Simulation summary

A Ga atom (bonded to 4 O; 3.48 Å from the defect) at interstitial H (charge -1; as a hydroxyl; nearest metals Zn at 2.3 Å, In at 2.5 Å, In at 2.6 Å, In at 3.0 Å and Ga at 3.5 Å) in a-InGaZnO₄ at a low density of 5.53 g/cm³ was studied in HSE06 on r2SCAN geometries (remark: such values missed their lab check; a learned potential made the glass; metals trap two of the electrons, and in HSE06 such forms are almost never as stable as charge +1; includes a lasting rearrangement of the glass), where its quadrupole coupling C_Q of ⁷¹Ga equals -24.3 MHz. 3-hexyne adsorbed on α-cristobalite SiO2(101) with 2.4 OSiMe3 and 2.4 OH per nm² (adsorbed as the whole molecule, 0.61 per square nanometre) was studied in rev-vdW-DF2//r2SCAN+rVV10 (remark: not checked against measurements; distant slab atoms move, so it may depend on the cell's size; one of several forms of this termination; at best metastable, as a reacted form is lower in r2SCAN+rVV10), where its adsorption energy (negative if bound) equals -0.66 eV.